| compound | space group | case | functional | remark | result |
|---|---|---|---|---|---|
| OsV6Ge | #200 | +1.5% uniaxial deformation along [110] | MACE-MPA-0 (machine-learned potential) | - | energy relative to the unstrained cell 2.102 meV/atom; uniaxial stress, positive in tension 3.362 GPa |
| Ni6Pt7Co | #12 | +1.5% uniaxial deformation along [001] | EAM (force field) | - | energy relative to the unstrained cell 1.221 meV/atom; uniaxial stress, positive in tension 2.083 GPa |
| ordered Sc0.75Al0.25N | #123 | -1.2% uniaxial deformation along [110] | PET-OMAD-S+D3(BJ) (machine-learned potential) | - | energy relative to the unstrained cell 1.968 meV/atom; uniaxial stress, positive in tension -5.274 GPa |
| AgLiSe | #129 | (001)-plane biaxial strain: -2% | revTPSS | - | energy relative to the unstrained cell 5.397 meV/atom; mean in-plane stress, positive in tension -1.835 GPa |
| V2WMoS8 | Pmm2 | +1.5% biaxial strain in the (010) plane | PBE+D3(BJ) | - | energy relative to the unstrained cell 5.412 meV/atom; mean in-plane stress, positive in tension 3.485 GPa |
| NbTi5N6 | #12 | (001)-plane biaxial strain: -1.5% | CHGNet 0.3.0 (machine-learned potential) | - | energy relative to the unstrained cell 4.078 meV/atom; mean in-plane stress, positive in tension -4.417 GPa |
| alpha-hexaboron monoxide | - | -1.5% uniaxial deformation along [0001] | r2SCAN | - | energy relative to the unstrained cell 2.591 meV/atom; uniaxial stress, positive in tension -7.336 GPa |
| Al3Zr3C5 | #194 | -1.5% uniaxial deformation along [1-100] | PET-OMat-S (machine-learned potential) | - | energy relative to the unstrained cell 3.019 meV/atom; uniaxial stress, positive in tension -5.278 GPa |
| ordered InSe0.75S0.25 | #221 | -1.5% uniaxial deformation along [111] | PET-OMat-S (machine-learned potential) | - | energy relative to the unstrained cell 0.866 meV/atom; uniaxial stress, positive in tension -0.698 GPa |
| ordered CdS0.5Te0.5 | #156 | +3% (0001) biaxial strain, out-of-plane dimension fixed | PBEsol | - | energy relative to the unstrained cell 16.43 meV/atom; mean in-plane stress, positive in tension 2.817 GPa |
| Nb3Sb | Pm-3n | +1.6% uniaxial strain along [001] | PBEsol | - | energy relative to the unstrained cell 3.769 meV/atom; uniaxial stress, positive in tension 4.422 GPa |
| NaNbCl6 | - | sheet, -3% biaxial strain in its plane | PBEsol | doubtful | energy relative to the unstrained cell 2.190 meV/atom |
| Cu7Al | R-3m | -0.8% biaxial strain in the (11-20) plane | GFN1-xTB (tight binding) | - | energy relative to the unstrained cell 0.195 meV/atom; mean in-plane stress, positive in tension -0.436 GPa |
| Sn2GeSi3N8 | #5 | (001)-plane biaxial strain: +0.8% | PET-OMat-S (machine-learned potential) | - | energy relative to the unstrained cell 1.786 meV/atom; mean in-plane stress, positive in tension 3.016 GPa |
| ordered W0.5Mo0.5Se2 | #51 | (001)-plane biaxial strain: +0.5% | r2SCAN+D3(BJ) | - | energy relative to the unstrained cell 0.401 meV/atom; mean in-plane stress, positive in tension 0.614 GPa |
| SnTiS3Se | #156 | -4.5% (0001) biaxial strain, out-of-plane dimension fixed | LDA | - | energy relative to the unstrained cell 53.04 meV/atom; mean in-plane stress, positive in tension -10.17 GPa |
| ordered W0.75Mo0.25O3 | #123 | applied [100]–[001] shear of +1.12% | r2SCAN | - | energy relative to the unstrained cell 0.386 meV/atom; shear stress 0.808 GPa |
| GaPb2SbO6 | #123 | +0.75% uniaxial deformation along [110] | PBEsol | - | energy relative to the unstrained cell 0.491 meV/atom; uniaxial stress, positive in tension 1.863 GPa |
| Y2VPO8 | I-4m2 | -1% biaxial strain in the (001) plane | PBEsol | - | energy relative to the unstrained cell 2.253 meV/atom; mean in-plane stress, positive in tension -2.593 GPa |
| MgZnCd2O4 | Cmc21 | -1.2% biaxial strain in the (010) plane | PBEsol | - | energy relative to the unstrained cell 1.572 meV/atom; mean in-plane stress, positive in tension -1.386 GPa |
| NbZr4HfN6 | #8 | (001)-plane biaxial strain: -3% | PET-MAD-S 1.6 (machine-learned potential) | - | energy relative to the unstrained cell 34.69 meV/atom; mean in-plane stress, positive in tension -16.48 GPa |
| ordered W0.5Mo0.5 | #65 | (100)-plane biaxial strain: -1% | vdW-DF-cx | doubtful: it includes the strain energy of another functional's geometry | energy relative to the unstrained cell 6.301 meV/atom |
| Zn4S2SeTe | #156 | +4.5% uniaxial deformation along [0001] | Stillinger-Weber (force field) | - | energy relative to the unstrained cell 12.70 meV/atom; uniaxial stress, positive in tension 3.829 GPa |
| Ga2AlAsSb2 | Imm2 | +4.5% shear strain between [001] and [100] | SevenNet-0 (machine-learned potential) | - | energy relative to the unstrained cell 3.768 meV/atom; shear stress 0.968 GPa |
| copper gallium selenide | #31 | (100)-plane biaxial strain: +2% | PET-MAD-S 1.6 (machine-learned potential) | - | energy relative to the unstrained cell 5.787 meV/atom; mean in-plane stress, positive in tension 2.096 GPa |
| Sn2SeTe | R-3m | +3% uniaxial strain along [1-100] | LDA | - | energy relative to the unstrained cell 4.915 meV/atom; uniaxial stress, positive in tension 1.861 GPa |
| calcium tin oxide | #148 | +0.5% uniaxial deformation along [0001] | PBEsol | - | energy relative to the unstrained cell 0.092 meV/atom; uniaxial stress, positive in tension 0.687 GPa |
| Ti2ZrSr3O9 | #65 | -2.25% (001) biaxial strain, out-of-plane dimension fixed | MACE-MPA-0+D3(BJ) (machine-learned potential) | - | energy relative to the unstrained cell 18.57 meV/atom; mean in-plane stress, positive in tension -10.97 GPa |
| aluminium hydride | #58 | +2% uniaxial deformation along [100] | SevenNet-0 (machine-learned potential) | - | energy relative to the unstrained cell 0.671 meV/atom; uniaxial stress, positive in tension 1.103 GPa |
| niobium monoarsenide | #109 | +3% (100) biaxial strain, out-of-plane dimension fixed | PBEsol | - | energy relative to the unstrained cell 33.68 meV/atom; mean in-plane stress, positive in tension 10.06 GPa |
| ordered ZnSe0.5Te0.5 | #115 | (100)-plane biaxial strain: -0.5% | PBEsol | - | energy relative to the unstrained cell 0.616 meV/atom |
| TiZrBa2O6 | #123 | -2.25% (001) biaxial strain, out-of-plane dimension fixed | MACE-MPA-0 (machine-learned potential) | - | energy relative to the unstrained cell 18.32 meV/atom; mean in-plane stress, positive in tension -9.778 GPa |